DFT results

| compound | symmetry | system | functional | remark | result |
|---|---|---|---|---|---|
| ZrNbTe₄ | P3̄m1, trigonal | - | rVV10 | - | average DOS within approximately ±0.4 eV of the Fermi level 0.528 states/eV per atom |
| Ca₆CuPtAu | P312, trigonal | - | PET-MAD-S 1.6 (machine-learned potential) | - | modulus of rigidity (Hill average) 11.74 GPa; modulus of elasticity (Hill average) 31.27 GPa; frequency of the highest optical mode at Γ in the computed cell 210.6 1/cm; energy relative to the composition-weighted average of Ca₆Pt₂Au and Ca₆Cu₂Au in their P3̄1m forms -4.917 meV/atom; VRH Poisson's ratio 0.332; longitudinal sound speed in the polycrystalline material 3.463 km s⁻¹ |
| La2BiS | R-3m | Ba substituting for La, 1 in 14 | r2SCAN+D3(BJ)-ATM+SOC | doubtful: it includes the strain energy of another functional's geometry | substitution energy 0.35 eV |
| MoCo₃Si₅ | I4̄m2, tetragonal | point defect Ni_Co (next to 8 Si), 1 in every 12 substituted | r²SCAN | - | average DOS within approximately ±0.4 eV of the Fermi level 0.244 states/eV per atom |
| In4AlGa11As12Sb4 | P3m1 | - | HSE06 | - | theoretical widest band gap in the vicinity of the Fermi level 0.226 eV; theoretical energy of the lowest unoccupied state relative to the highest occupied state 0.226 eV |
| PtTeCl₂ | P2₁/m, monoclinic | - | HSE06 | - | theoretical widest band gap in the vicinity of the Fermi level 2.119 eV; theoretical energy of the lowest unoccupied state relative to the highest occupied state 2.119 eV |
| NiTl₂OsO₆ | Fm3̄m, cubic | - | SCAN+rVV10 | not the ground state | largest atomic spin magnetic moment 1.732 μB |
| Hf₃Se₂ | I4/mmm, tetragonal | nanosheet, 3-layer slab | HSE06+D3(BJ) | doubtful | vacuum work function 3.88 eV |
| Y₈Si₃PTe₄ | R3̄m, rhombohedral | neutral point defect Siᵢ, supercell size: 32 atoms | mBEEF | - | average DOS within approximately ±0.4 eV of the Fermi level 0.243 states/eV per atom |
| Rb₆Tl₃As₂P | C2, monoclinic | - | r²SCAN | - | volume per atom 39.4 Å³/atom |
| La2PtAl | R3m | (11-20) surface, 6.8 Å film | MACE-MPA-0 (machine-learned potential) | - | surface energy γ 0.86 J/m² |
| CoCuF₆ | C2/m, monoclinic | point defect Cd_Cu, 1 in every 4 substituted | r2SCAN+rVV10 | - | total spin magnetic moment of the cell 23 μB; largest atomic spin magnetic moment 3.354 μB |
| Mg₂AuGaSe₄ | I4̄2m, tetragonal | neutral point defect V_Ga, supercell size: 32 atoms | HSE06 | - | theoretical energy of the lowest unoccupied state relative to the highest occupied state 0.000 eV; largest atomic spin magnetic moment 0.274 μB |
| MgZnC₂N₄ | P2/m, monoclinic | - | HSE06 | - | electron effective mass 0.56 m₀ |
| O3-NaTiS2 | R-3m | (11-20) surface, 3.5 Å film | r²SCAN | - | surface energy γ 0.51 J/m² |
| Zr₅In | Cmmm, orthorhombic | (100) facet, t_film = 8.8 Å | vdW-DF | - | average DOS within approximately ±0.2 eV of the Fermi level 1.414 states/eV per atom |
| NbW₃Se₈ | Pmm2, orthorhombic | point defect I_Se (site 2 of 4), 1 in every 16 substituted | rev-vdW-DF2 | - | substitution energy 0.96 eV |
| SrAu₂Cu | R3̄m, rhombohedral | - | r²SCAN | - | E_form -0.50 eV atom⁻¹ |
| Sr₂Y₂Au₂SeS₅ | Pm, monoclinic | - | HSE06 | - | theoretical bandgap energy 1.30 eV |
| W₂MoVS₈ | Imm2, orthorhombic | point defect As_S (site 3 of 4), 1 in every 16 substituted | r2SCAN+D3(BJ) | - | average DOS within approximately ±0.4 eV of the Fermi level 0.414 states/eV per atom |
| MgTiTa₂O₈ | C2, monoclinic | neutral point defect V_Ta (8-fold site), supercell size: 48 atoms | HSE06 | - | average nearest-neighbor outward relaxation at the defect site 0.311 Å; largest atomic shift in the host crystal 0.700 Å |
| Y₃ScIn₄N₈ | Cm, monoclinic | - | HSE06 | - | theoretical widest band gap in the vicinity of the Fermi level 2.114 eV; theoretical energy of the lowest unoccupied state relative to the highest occupied state 2.114 eV |
| Y₃Pd₂Sn₃ | P6̄2m, hexagonal | (101̄0) facet, t_film = 6.5 Å | r²SCAN | - | surface energy γ 1.34 J/m² |
| CdI₂ (cadmium(II) iodide) | P3̄m1, trigonal | nanosheet, 4-layer slab | MACE-MPA-0+D3(BJ) (machine-learned potential) | - | energy of cleavage 0.23 J/m² |